1. Pt5NiSi3 [Amm2]: LDA (remark: doubtful: it includes the strain energy of another functional's geometry) E_f -0.64 eV per atom
2. ordered MoSe1.25Te0.75 [P3m1, trigonal]: SCAN (remark: doubtful: it includes the strain energy of another functional's geometry) E_f -0.49 eV per atom
3. ZrMoN2 [R-3m, rhombohedral]: PBE (remark: doubtful: it includes the strain energy of another functional's geometry) E_f -0.93 eV per atom
4. CoNiCu [P3m1]: PBE (remark: doubtful: it includes the strain energy of another functional's geometry) E_f 0.08 eV per atom
5. Ta4Mo2RuCo [R-3m, rhombohedral]: MACE-MPA-0 (machine-learned potential) E_f -0.27 eV per atom
6. Cu2OSe [P3m1, trigonal]: MACE-MPA-0 (machine-learned potential) E_f -0.25 eV per atom
7. ordered W0.5Mo0.5O2 [P-6m2, hexagonal]: PBE+D3(BJ) E_f -1.90 eV per atom
8. YScInN3 [Imm2, orthorhombic]: MACE-MPA-0 (machine-learned potential) E_f -1.11 eV per atom
9. Au3Sn3Si [Cm]: PBEsol E_f -0.11 eV per atom
10. ordered CaHf0.5Zr0.5O3 [P4/mmm, tetragonal]: PBE (remark: doubtful: it includes the strain energy of another functional's geometry) E_f -3.24 eV per atom
11. CsCl-type PtMn: WC (remark: not the ground state) E_f -0.24 eV per atom
12. InAlSb2 [F-43m]: PBE E_f -0.14 eV per atom
13. ordered Cs0.5Rb0.5PbI3 [P4/mmm, tetragonal]: PBEsol E_f -1.14 eV per atom
14. ZnSiO3 [C2/m]: LDA (remark: doubtful: it includes the strain energy of another functional's geometry) E_f -2.53 eV per atom [experiment: ZnSiO3 (phase not stated): formation enthalpy -294.6 kcal/mol (298 K)]
15. K3FeAs2O8 [C2/c, monoclinic]: PBE+U E_f -1.94 eV per atom
16. Hf4CoIr3Sb4 [P-43m, cubic]: PBEsol E_f -0.88 eV per atom
17. Co3RuSi8 [Cmmm, orthorhombic]: PBEsol E_f -0.51 eV per atom
18. TlGaSeTe [Fmmm]: PET-OMAD-S (machine-learned potential) E_f -0.42 eV per atom
19. Ca2H2ClBr [P4mm, tetragonal]: PBE+D2 (remark: doubtful: it includes the strain energy of another functional's geometry) E_f -1.58 eV per atom
20. InAl5N5P [P3m1]: PBEsol E_f -0.93 eV per atom
21. SbNbSe2Te2 [P-6m2]: PET-OMAD-S (machine-learned potential) (remark: doubtful: it includes the strain energy of another functional's geometry) E_f -0.35 eV per atom
22. ordered Ba0.5Sr0.5RuO3 [Imm2, orthorhombic]: PW91 (remark: doubtful: it includes the strain energy of another functional's geometry) E_f -1.79 eV per atom
23. Ni3Pd [P-3m1, trigonal]: PBEsol E_f 0.10 eV per atom
24. AgInAsCl [I212121, orthorhombic]: optB88-vdW E_f -0.33 eV per atom